{"formula": "Nb2RuNiSn2", "sg": "I-42d", "xc": "r2SCAN", "ΔH_f [eV atom⁻¹]": -0.35}
{"formula": "CsK2RbAu2P2", "sg": "Pm", "case": "-1% biaxial strain in the (001) plane", "xc": "r2SCAN+D3(BJ)", "theoretical band gap [eV]": 1.14}